Calculated properties

Ruddlesden-Popper dibarium stannate (space group I4/mmm) ([100] axis strained uniaxially by +3%) was studied in PBEsol+D3(BJ), where its calculated band gap equals 2.61 eV.